Calculated properties

Cs4RuO4 in I4/m, (0 0 1)-oriented surface, film thickness 5.9 Å by PBEsol+SOC (remark: not the ground state) → net magnetic moment μ 0.22 μB/atom